DFT results

Zn–acac bond cleavage (Zn(acac)* → Zn* + acac*) on the Ir(111) facet, acac: acetylacetonate | harmonic transition-state theory on r2SCAN+rVV10//rev-vdW-DF2 (remark: the same calculation in rev-vdW-DF2 missed its lab check on barriers) | log10 of the forward rate coefficient in s⁻¹ at 200 °C: 5.6 | log10 of the forward rate coefficient in s⁻¹ at 300 °C: 7.1 | log10 of the forward rate coefficient in s⁻¹ at 400 °C: 8.1 | common logarithm of the rate constant of the back reaction in s⁻¹ per site, at 300 °C and unit coverages: 10.1
loss of one Cl atom from adsorbed SiCl₃I to the surface, forming SiCl₂I* and Cl*, on Si-terminated WSi₂(112) in the tetragonal phase | harmonic transition-state theory on optB88-vdW//rev-vdW-DF2 (remark: the same calculation in rev-vdW-DF2 missed its lab check on barriers) | log10 of the forward rate coefficient in s⁻¹ at 200 °C: 7.9 | log10 of the forward rate coefficient in s⁻¹ at 300 °C: 8.9 | log10 of the forward rate coefficient in s⁻¹ at 400 °C: 9.6 | common logarithm of the rate constant of the back reaction in s⁻¹ per site, at 300 °C and unit coverages: -5.1 | log₁₀ of the surface reaction probability per collision from the gas phase at 300 °C: -2.7
the reaction SiHF* → SiF* + H* on Mo(110) | harmonic transition-state theory on optB88-vdW//rev-vdW-DF2 (remark: the same calculation in rev-vdW-DF2 missed its lab check on barriers) | log10 of the forward rate coefficient in s⁻¹ at 200 °C: 11.8 | log10 of the forward rate coefficient in s⁻¹ at 300 °C: 12.0 | log10 of the forward rate coefficient in s⁻¹ at 400 °C: 12.1 | common logarithm of the rate constant of the back reaction in s⁻¹ per site, at 300 °C and unit coverages: 8.5
the reaction SiH* → H* + Si* on Si-terminated IrSi(011) (axes b < a < c) | harmonic transition-state theory on r2SCAN+rVV10//rev-vdW-DF2 (remark: the same calculation in rev-vdW-DF2 missed its lab check on barriers; no saddle, as the path falls straight to the products) | log10 of the forward rate coefficient in s⁻¹ at 200 °C: 9.0 | log10 of the forward rate coefficient in s⁻¹ at 300 °C: 9.6 | log10 of the forward rate coefficient in s⁻¹ at 400 °C: 10.1 | common logarithm of the rate constant of the back reaction in s⁻¹ per site, at 300 °C and unit coverages: 7.8
*AlH(CH₃)₂ decomposition to *AlH(CH₃) + *CH₃ over the Al-terminated (001) facet of θ-phase CuAl₂ with acetylacetonate (acac) preadsorbed at 2.2 nm⁻², 1.83 nm² cell, acac: acetylacetonate | harmonic transition-state theory on r2SCAN+rVV10//rev-vdW-DF2 (remark: the same calculation in rev-vdW-DF2 missed its lab check on clean surfaces' barriers; the surface itself rearranges; the layer rearranges into a lower form than its reference; the layer has a lower arrangement that the search missed; counts from the reactant's rearranged layer) | log10 of the forward rate coefficient in s⁻¹ at 200 °C: 12.1 | log10 of the forward rate coefficient in s⁻¹ at 300 °C: 12.2 | log10 of the forward rate coefficient in s⁻¹ at 400 °C: 12.3
dissociation of Al(CH₃CH(CH₂)CH₃)I2* into AlI₂* and CH₃CH(CH₂)CH₃* on Al-terminated Al₃Ti(110) | harmonic transition-state theory on optB88-vdW//rev-vdW-DF2 (remark: the same calculation in rev-vdW-DF2 missed its lab check on barriers; an adsorbate has partly split) | log10 of the forward rate coefficient in s⁻¹ at 200 °C: 7.6 | log10 of the forward rate coefficient in s⁻¹ at 300 °C: 8.4 | log10 of the forward rate coefficient in s⁻¹ at 400 °C: 9.0
PF* → F* + P* on Si-terminated CoSi₂(111) | harmonic transition-state theory on r2SCAN+rVV10//rev-vdW-DF2 (remark: the same calculation in rev-vdW-DF2 missed its lab check on barriers) | log10 of the forward rate coefficient in s⁻¹ at 200 °C: 8.0 | log10 of the forward rate coefficient in s⁻¹ at 300 °C: 8.8 | log10 of the forward rate coefficient in s⁻¹ at 400 °C: 9.4 | common logarithm of the rate constant of the back reaction in s⁻¹ per site, at 300 °C and unit coverages: 3.1
surface reaction CH₂NH₂_ads → CH₂_ads + NH₂_ads over Rh(111) | harmonic transition-state theory on r2SCAN+rVV10//rev-vdW-DF2 (remark: the same calculation in rev-vdW-DF2 missed its lab check on barriers; the slab's lower magnetic state isn't used) | log10 of the forward rate coefficient in s⁻¹ at 200 °C: -1.2 | log10 of the forward rate coefficient in s⁻¹ at 300 °C: 1.4 | log10 of the forward rate coefficient in s⁻¹ at 400 °C: 3.2 | common logarithm of the rate constant of the back reaction in s⁻¹ per site, at 300 °C and unit coverages: -0.6
reaction Ru(Me-amd)2(CO)2* → Ru(Me-amd)2(CO)* + CO* on Ru/Si-terminated CsCl-type RuSi(110), Me-amd: N,N'-dimethylacetamidinate | harmonic transition-state theory on r2SCAN+rVV10//rev-vdW-DF2 (remark: the same calculation in rev-vdW-DF2 missed its lab check on barriers; no saddle, as the path falls straight to the products) | log10 of the forward rate coefficient in s⁻¹ at 200 °C: 10.6 | log10 of the forward rate coefficient in s⁻¹ at 300 °C: 10.4 | log10 of the forward rate coefficient in s⁻¹ at 400 °C: 10.4 | common logarithm of the rate constant of the back reaction in s⁻¹ per site, at 300 °C and unit coverages: -11.0 | log₁₀ of the surface reaction probability per collision from the gas phase at 300 °C: -0.1
reaction TaH2(Cp)* → TaH(Cp)* + H* on N-terminated ε-TaN(10-11) | harmonic transition-state theory on optB88-vdW//rev-vdW-DF2 (remark: the same calculation in rev-vdW-DF2 missed its lab check on barriers; the barrier may be too low, as DFT didn't follow the whole path) | log10 of the forward rate coefficient in s⁻¹ at 200 °C: 7.0 | log10 of the forward rate coefficient in s⁻¹ at 300 °C: 8.2 | log10 of the forward rate coefficient in s⁻¹ at 400 °C: 9.0 | common logarithm of the rate constant of the back reaction in s⁻¹ per site, at 300 °C and unit coverages: 7.6
the reaction cyclo[CH2CH2CH2CHCH]* → cyclo[CH2CH2CHCHCH]* + H* on Ru(10-11) | harmonic transition-state theory on r2SCAN+rVV10//rev-vdW-DF2 (remark: the same calculation in rev-vdW-DF2 missed its lab check on barriers) | log10 of the forward rate coefficient in s⁻¹ at 200 °C: 13.0 | log10 of the forward rate coefficient in s⁻¹ at 300 °C: 13.1 | log10 of the forward rate coefficient in s⁻¹ at 400 °C: 13.1 | common logarithm of the rate constant of the back reaction in s⁻¹ per site, at 300 °C and unit coverages: 7.0 | log₁₀ of the surface reaction probability per collision from the gas phase at 300 °C: 0.0
scission of surface-bound CH₃N(CH₃)CHC into surface-bound N(CH₃)₂ and CHC on the Al/Ni termination of NiAl(110) | harmonic transition-state theory on r2SCAN+rVV10//rev-vdW-DF2 (remark: the same calculation in rev-vdW-DF2 missed its lab check on barriers) | log10 of the forward rate coefficient in s⁻¹ at 200 °C: 2.1 | log10 of the forward rate coefficient in s⁻¹ at 300 °C: 4.3 | log10 of the forward rate coefficient in s⁻¹ at 400 °C: 5.8 | common logarithm of the rate constant of the back reaction in s⁻¹ per site, at 300 °C and unit coverages: 7.1
reaction Mo(CH3C(CH2)(CH3)N)((CH3)3CN)* → Mo((CH3)3CN)* + CH3C(CH2)(CH3)N* on Si-terminated Mo3Si(110) | harmonic transition-state theory on rev-vdW-DF2 (remark: this method missed its lab check on barriers) | log10 of the forward rate coefficient in s⁻¹ at 200 °C: 3.1 | log10 of the forward rate coefficient in s⁻¹ at 300 °C: 4.9 | log10 of the forward rate coefficient in s⁻¹ at 400 °C: 6.2 | common logarithm of the rate constant of the back reaction in s⁻¹ per site, at 300 °C and unit coverages: 5.6
Si₂H₆* dissociation into SiH₃SiH₂* and H* on the Si-terminated (112) surface of tetragonal MoSi₂ with 12.1 preadsorbed O atoms per nm², surface cell area 1.24 nm² | harmonic transition-state theory on rev-vdW-DF2 (remark: this method missed its lab check on clean surfaces' barriers; the surface itself rearranges; the layer has a lower arrangement that the search missed; may include a further rebuilding of the surface) | log10 of the forward rate coefficient in s⁻¹ at 200 °C: 0.8 | log10 of the forward rate coefficient in s⁻¹ at 300 °C: 2.9 | log10 of the forward rate coefficient in s⁻¹ at 400 °C: 4.4 | common logarithm of the rate constant of the back reaction in s⁻¹ per site, at 300 °C and unit coverages: 2.1
dissociation of adsorbed AlH(acac) into adsorbed AlH and adsorbed acac on Al/Co-terminated CoAl(110), acac: acetylacetonate | harmonic transition-state theory on RPBE//rev-vdW-DF2 (remark: a much lower path may exist; an earlier saddle may be higher) | log10 of the forward rate coefficient in s⁻¹ at 200 °C: -18.7 | log10 of the forward rate coefficient in s⁻¹ at 300 °C: -13.3 | log10 of the forward rate coefficient in s⁻¹ at 400 °C: -9.6 | common logarithm of the rate constant of the back reaction in s⁻¹ per site, at 300 °C and unit coverages: 6.0
dissociation of adsorbed CHNHCHC into adsorbed CCHNHC and H on Ni(111) | harmonic transition-state theory on r2SCAN+rVV10//rev-vdW-DF2 (remark: the same calculation in rev-vdW-DF2 missed its lab check on barriers) | log10 of the forward rate coefficient in s⁻¹ at 200 °C: 9.9 | log10 of the forward rate coefficient in s⁻¹ at 300 °C: 10.5 | log10 of the forward rate coefficient in s⁻¹ at 400 °C: 10.9 | common logarithm of the rate constant of the back reaction in s⁻¹ per site, at 300 °C and unit coverages: 7.0
the reaction CH3CNCH2* → CH3CNCH* + H* on Al/Ir-terminated IrAl(110) | harmonic transition-state theory on RPBE//rev-vdW-DF2 | log10 of the forward rate coefficient in s⁻¹ at 200 °C: 12.0 | log10 of the forward rate coefficient in s⁻¹ at 300 °C: 12.3 | log10 of the forward rate coefficient in s⁻¹ at 400 °C: 12.6 | common logarithm of the rate constant of the back reaction in s⁻¹ per site, at 300 °C and unit coverages: 4.5
dissociation of adsorbed CH₃CH₂CH₂ into adsorbed CH₃CH₂CH and H on Co(0001) | harmonic transition-state theory on r2SCAN+rVV10//rev-vdW-DF2 (remark: the same calculation in rev-vdW-DF2 missed its lab check on barriers) | log10 of the forward rate coefficient in s⁻¹ at 200 °C: 7.1 | log10 of the forward rate coefficient in s⁻¹ at 300 °C: 8.2 | log10 of the forward rate coefficient in s⁻¹ at 400 °C: 9.0 | common logarithm of the rate constant of the back reaction in s⁻¹ per site, at 300 °C and unit coverages: 7.9
cleavage of SiH₃CH₃* into CH₃* and SiH₃* on MnP-type RhSi(011) terminated by Si (axis convention b < a < c) | harmonic transition-state theory on RPBE//rev-vdW-DF2 (remark: the reactant is unbound in this method, so this means little) | log10 of the forward rate coefficient in s⁻¹ at 200 °C: -7.8 | log10 of the forward rate coefficient in s⁻¹ at 300 °C: -4.2 | log10 of the forward rate coefficient in s⁻¹ at 400 °C: -1.7
decomposition of surface-bound Ta(CO)₂ to surface-bound Ta(CO) and CO on aluminum-terminated Al₃Ta(110) | harmonic transition-state theory on optB88-vdW//rev-vdW-DF2 (remark: the same calculation in rev-vdW-DF2 missed its lab check on barriers) | log10 of the forward rate coefficient in s⁻¹ at 200 °C: -2.4 | log10 of the forward rate coefficient in s⁻¹ at 300 °C: 0.2 | log10 of the forward rate coefficient in s⁻¹ at 400 °C: 2.1 | common logarithm of the rate constant of the back reaction in s⁻¹ per site, at 300 °C and unit coverages: 10.3
scission of SiH₂Cl₂* into SiH₂Cl* and Cl* on the (011) face of PtSi terminated by Si (axes b < a < c) | harmonic transition-state theory on RPBE//rev-vdW-DF2 (remark: the reactant is unbound in this method, so this means little) | log10 of the forward rate coefficient in s⁻¹ at 200 °C: 5.4 | log10 of the forward rate coefficient in s⁻¹ at 300 °C: 6.6 | log10 of the forward rate coefficient in s⁻¹ at 400 °C: 7.4
reaction Al(Me-amd)* → Al* + Me-amd* on Al/Sc-terminated Al3Sc(111), Me-amd: N,N'-dimethylacetamidinate | harmonic transition-state theory on rev-vdW-DF2 (remark: this method missed its lab check on barriers) | log10 of the forward rate coefficient in s⁻¹ at 200 °C: 8.1 | log10 of the forward rate coefficient in s⁻¹ at 300 °C: 8.9 | log10 of the forward rate coefficient in s⁻¹ at 400 °C: 9.4 | common logarithm of the rate constant of the back reaction in s⁻¹ per site, at 300 °C and unit coverages: 8.0
reaction Ti(CH3CH(CH3)O)4* → Ti(CH3CH(CH3)O)3* + CH3CH(CH3)O* on Si-terminated C54-TiSi2(111) precovered with 17.6 Ti per nm², surface cell area 1.82 nm² | harmonic transition-state theory on optB88-vdW//rev-vdW-DF2 (remark: the same calculation in rev-vdW-DF2 missed its lab check on clean surfaces' barriers; an adsorbed state may be short-lived; only an estimate, as no saddle converged; may be too fast, as any rise to the separated fragments isn't counted) | log10 of the forward rate coefficient in s⁻¹ at 200 °C: 9.6 | log10 of the forward rate coefficient in s⁻¹ at 300 °C: 10.1 | log10 of the forward rate coefficient in s⁻¹ at 400 °C: 10.5
dissociation of adsorbed CH₃C(CH)CH₃ into adsorbed CH₃C(CH)CH₂ and H on Cu(111) | harmonic transition-state theory on optB88-vdW//rev-vdW-DF2 (remark: the same calculation in rev-vdW-DF2 missed its lab check on barriers) | log10 of the forward rate coefficient in s⁻¹ at 200 °C: 1.5 | log10 of the forward rate coefficient in s⁻¹ at 300 °C: 3.4 | log10 of the forward rate coefficient in s⁻¹ at 400 °C: 4.7 | common logarithm of the rate constant of the back reaction in s⁻¹ per site, at 300 °C and unit coverages: 7.3
AlBr₃* dissociation to AlBr₂* + Br* on the (110) face of the γ phase of TiAl, Al-terminated | harmonic transition-state theory on r2SCAN+rVV10//rev-vdW-DF2 (remark: the same calculation in rev-vdW-DF2 missed its lab check on barriers; the slab's lower magnetic state isn't used) | log10 of the forward rate coefficient in s⁻¹ at 200 °C: 11.5 | log10 of the forward rate coefficient in s⁻¹ at 300 °C: 11.7 | log10 of the forward rate coefficient in s⁻¹ at 400 °C: 11.8 | common logarithm of the rate constant of the back reaction in s⁻¹ per site, at 300 °C and unit coverages: 11.8 | log₁₀ of the surface reaction probability per collision from the gas phase at 300 °C: 0.0
dissociation of adsorbed AlHI into adsorbed AlH and I on the Al/Rh-terminated RhAl(110) surface | harmonic transition-state theory on optB88-vdW//rev-vdW-DF2 (remark: the same calculation in rev-vdW-DF2 missed its lab check on barriers; a bond is so stretched that an adsorbate may be little more than its pieces) | log10 of the forward rate coefficient in s⁻¹ at 200 °C: 6.6 | log10 of the forward rate coefficient in s⁻¹ at 300 °C: 7.6 | log10 of the forward rate coefficient in s⁻¹ at 400 °C: 8.2
decomposition of surface-bound CH₃NC(CH₂)NCH₂ to surface-bound CH₃NC(CH₂)N and CH₂ on silicon-terminated NiSi₂(111) | harmonic transition-state theory on RPBE//rev-vdW-DF2 | log10 of the forward rate coefficient in s⁻¹ at 200 °C: 0.6 | log10 of the forward rate coefficient in s⁻¹ at 300 °C: 2.8 | log10 of the forward rate coefficient in s⁻¹ at 400 °C: 4.4 | common logarithm of the rate constant of the back reaction in s⁻¹ per site, at 300 °C and unit coverages: 4.1